First-principles data

r²SCAN predicts that Y₉C in P6₃/mcm has a largest atomic magnetic moment of 0.49 μB, a spontaneous magnetization of 0.00 T, an absolute DOS spin polarization at EF of 0.00 % and an energy by which FM order is favored over the best competing order of -50 meV per magnetic atom.

PBEsol predicts that Co₃Si in Cmcm has a largest atomic magnetic moment of 1.59 μB, a spontaneous magnetization of 0.81 T, an absolute DOS spin polarization at EF of 12 % and an energy by which FM order is favored over the best competing order of 33 meV per magnetic atom.